Calculated properties

- K3AgCl4 [Pm-3m]: PBE+D4 (remark: doubtful: the cell and its end members may not have kept one structure) excess enthalpy over a mechanical mixture of Fm-3m AgCl and Fm-3m KCl 62.38 meV/atom